LaScB2Te6 (R-3) was studied in DFT-r2SCAN, where its calculated minimum direct band gap equals 1.400 eV.

Within PET-OMAD-S (machine-learned potential), Sn3N4 (tin nitride) (P31c) is found to have a formation energy of 0.20 eV atom⁻¹.

A 2D form of SnMoSe4 (in-plane uniaxial ε = +2.4%, ⊥ shortest lattice translation, other dimensions kept constant) was studied in DFT (LDA), where its N(E) within ~0.2 eV of EF equals 0.331 states/eV per atom and its in-plane uniaxial stress (+ tensile, − compressive) equals 1.588 N/m.

BaSnZr2O6 (P4/mmm) was studied in HSE06@PBE, where its calculated E_gap equals 4.29 eV.